Calculated properties

interface-adjacent H interstitial in the Al₂O₃/Al₀.₂₅Ga₀.₇₅N(0001) heterostructure, 5.1 Å on the Al₂O₃ side of interface 1 (Ga-face Al₀.₂₅Ga₀.₇₅N(0001)/a-Al₂O₃), bonded to 1 O at charge +1 and 2 Al at charge -1, E_F = VBM(Al₀.₂₅Ga₀.₇₅N), reservoir: H₂ molecules
functional: HSE06
remark: one site in one model; the H stays a proton, with its electrons on the stack's own atoms; not checked against measurements
formation energy (charge 0): 2.24 eV

the reaction Ru(CH3C(O)CHC(CH2)O)(acac)2* → Ru(acac)2* + CH3C(O)CHC(CH2)O* on Ru(10-11), acac: acetylacetonate
functional: optB88-vdW//rev-vdW-DF2
remark: this method puts whole depositions too far uphill; close to its periodic image, so may depend on the cell's size
reaction energy (each species adsorbed separately): -0.50 eV

gaseous Co(CO)(NO)(NMe3)⁺, doublet, cation of: carbonyl(nitrosyl)(trimethylamine)cobalt
functional: ωB97X-D3(BJ)
Hirshfeld charge on the Co atom: 0.30 e
Hirshfeld charge on the carbonyl ligand: 0.18 e
Hirshfeld charge on the nitrosyl ligand: 0.09 e
Hirshfeld charge on the trimethylamine ligand: 0.43 e
Hirshfeld spin population on the Co atom: 1.88
Hirshfeld spin population on the carbonyl ligand: -0.01

clean W(110) surface, C atom (bonded to H, 2 C and Mo; C-C 1.39 to 1.42 Å, C-Mo 2.42 Å; one of 5 alike) of intact adsorbed Mo(C6H6)2, 0.88 nm⁻² coverage
functional: PBEsol ΔSCF on r2SCAN+rVV10 geometries
remark: not checked against measurements; partly dissociated, with a bond stretched by over 18%; a charge-transfer final state, so the main line may lie higher
core-level C 1s binding-energy shift (relative to C bonded to H, 2 C and Mo in gaseous Mo(C6H6)2, after adding the adsorbate-free surface's work function): -0.08 eV

reaction SiH3N(CH3)2* → N(CH3)2* + SiH3* on Si-terminated IrSi(011) (axes b < a < c) precovered with 7.6 Si per nm², slab area 1.57 × 10⁻¹⁴ cm² per cell
functional: harmonic transition-state theory on rev-vdW-DF2
remark: this method missed its lab check on clean surfaces' barriers; may be too fast, as any rise to the separated fragments isn't counted
log10 of the forward rate constant in s⁻¹ (200 °C): 8.6
log10 of the forward rate constant in s⁻¹ (300 °C): 9.3
log10 of the forward rate constant in s⁻¹ (400 °C): 9.7
log10 of the reaction probability per collision from the gas (300 °C): -0.7

amorphous multicomponent oxide with In, Ga and Zn cations in a mole ratio of 3:2:1, O atom (bonded to 2 Ga and 1 Zn; 2.56 Å from the defect) at interstitial H (charge -1; as a hydroxyl; nearest metals Zn at 2.4 Å, Ga at 2.4 Å, Ga at 2.5 Å, Ga at 2.7 Å and In at 2.9 Å)
functional: r2SCAN
remark: not checked against measurements; a learned potential made the glass; metals trap two of the electrons, and in HSE06 such forms are almost never as stable as charge +1; includes a lasting rearrangement of the glass; without the cell's charged background, about 0.2 eV higher per unit of positive charge; with the core hole its sign may differ
initial-state O 1s binding-energy shift (relative to its element's mean in the defect-free film): -0.56 eV
initial-state O 1s binding-energy shift (relative to the same atom without the defect): -0.03 eV

Zr–O bond breaking mediated by two HF in the ZrO₂ model compound Zr(OH)₃-OZr(OH)₃ in water, 3 additional explicit water molecules, 1 M preassociated etchant, incoming ligand binds to the metal first
functional: ωB97M-V/C-PCM//B3LYP-D4
remark: this method missed its lab check; includes the metal's uptake of water; the metal may hold too few waters; forms with a further bridge, which can be much lower, were left out
Gibbs energy of the first transition state relative to the separated reactants (Zr-F forms, 25 °C): -100.5 kJ/mol
Gibbs energy of the second intermediate relative to the separated reactants (with the bond whole and a new group other than water on the metal, 25 °C): -181.0 kJ/mol
Gibbs energy of the third transition state relative to the separated reactants (Zr-F forms, 25 °C): -141.9 kJ/mol
Gibbs energy of the third intermediate relative to the separated reactants (with the bond whole and a new group other than water on the metal, 25 °C): -231.8 kJ/mol

HfO₂ in the polar orthorhombic Pca2_1 structure with S substituted on 3.12% of the anion sites, zero stress, Hf₃₂O₆₂S₂ supercell, single domain, axis 1 ∥ long axis, axis 3 ∥ P (fluorite reference)
functional: HSE06
remark: not checked against measurements
elastic constant C11: 375 GPa
elastic constant C22: 389 GPa
elastic constant C33: 375 GPa
elastic constant C23: 127 GPa
elastic constant C13: 103 GPa
elastic constant C12: 149 GPa